DFT results

formula; symmetry; system; functional; remark; defect formation energy [eV]
YCoBN; P4/nmm; neutral Y-site vacancy, relative to the pure elements, supercell of 32 atoms; r2SCAN meta-GGA; -; 5.8
Mg3Zn8Al; Cm; neutral Al-on-Mg antisite (next to 1 Al, 3 Mg and 12 Zn), relative to the pure elements, supercell of 36 atoms; rev-vdW-DF2; doubtful: it includes the strain energy of another functional's geometry; 0.7